Calculated properties

When the gas-phase reaction WOCl4(NH2Me) → WOCl4 + MeNH2 is calculated with ωB97M-V//PBE0-D3(BJ) (remark: this method missed its lab check), the bond strength as the dissociation enthalpy at T = 298 K is 105.8 kJ/mol, the reaction Gibbs free energy at 298 K and 1 bar is 59 kJ/mol, the reaction Gibbs free energy at 500 K and 1 bar is 27 kJ/mol and the reaction Gibbs free energy at 700 K and 1 bar is -5 kJ/mol.
We ran ωB97M-V//PBE0-D3(BJ) on the gas-phase reaction NbO(OMe)3 → NbO(OMe)2 + OMe (remark: not checked against measurements) and found that its bond strength as the dissociation enthalpy at T = 298 K is 440.5 kJ/mol, its reaction Gibbs free energy at 298 K and 1 bar is 386 kJ/mol, its reaction Gibbs free energy at 500 K and 1 bar is 347 kJ/mol and its reaction Gibbs free energy at 700 K and 1 bar is 309 kJ/mol.
We ran PBE0-D3(BJ) on the gas-phase reaction SnEt3 → SnEt2 + Et and found that its bond strength as the dissociation enthalpy at T = 298 K is 152.8 kJ/mol and its reaction entropy at a temperature of 298 K and a pressure of 1 bar is 181 J/(mol K).
When the gas-phase reaction WF5Br → WF5 + Br is calculated with PBE0-D3(BJ), the bond strength as the dissociation enthalpy at T = 298 K is 252.2 kJ/mol and the reaction entropy at a temperature of 298 K and a pressure of 1 bar is 159 J/(mol K).
When the gas-phase reaction SiMe3(GeH3) → SiMe3 + GeH3 is calculated with ωB97M(2)//PBE0-D3(BJ), the bond strength as the dissociation enthalpy at T = 298 K is 319.7 kJ/mol.
When the gas-phase reaction CI4 → CI3 + I is calculated with r²SCAN-D4//PBE0-D3(BJ), the bond strength as the dissociation enthalpy at T = 298 K is 128.2 kJ/mol.
We ran PBE0-D3(BJ) on the gas-phase reaction AlMe3(PH3) → AlMe3 + PH3 (remark: this method missed its lab check) and found that its bond strength as the dissociation enthalpy at T = 298 K is 47.6 kJ/mol and its reaction entropy at a temperature of 298 K and a pressure of 1 bar is 142 J/(mol K).
When the gas-phase reaction Cu(acac)(PEt3) → Cu(acac) + PEt3 (acac: acetylacetonato) is calculated with ωB97M(2)//PBE0-D3(BJ) (remark: this method missed its lab check), the bond strength as the dissociation enthalpy at T = 298 K is 198.5 kJ/mol.
When the gas-phase reaction Ca(MeCp)2 → Ca(MeCp) + MeCp is calculated with PBE0-D3(BJ) (remark: not checked against measurements), the bond strength as the dissociation enthalpy at T = 298 K is 367.2 kJ/mol and the reaction entropy at a temperature of 298 K and a pressure of 1 bar is 190 J/(mol K).
When the gas-phase reaction Co(Me-amd)2 → Co(Me-amd) + Me-amd (Me-amd: N,N'-dimethylacetamidinato) is calculated with r²SCAN-D4//PBE0-D3(BJ) (remark: not checked against measurements; a ground state's spin is unsure), the bond strength as the dissociation enthalpy at T = 298 K is 382.7 kJ/mol.
When the gas-phase reaction W(PF3)5 → W(PF3)4 + PF3 is calculated with r²SCAN-D4//PBE0-D3(BJ) (remark: this method missed its lab check), the bond strength as the dissociation enthalpy at T = 298 K is 196.4 kJ/mol.
When the gas-phase reaction Cu(nacnac)(CO) → Cu(nacnac) + CO (nacnac: N,N'-dimethyl-2,4-pentanediiminato) is calculated with PBE0-D3(BJ) (remark: this method missed its lab check), the bond strength as the dissociation enthalpy at T = 298 K is 140.9 kJ/mol and the reaction entropy at a temperature of 298 K and a pressure of 1 bar is 151 J/(mol K).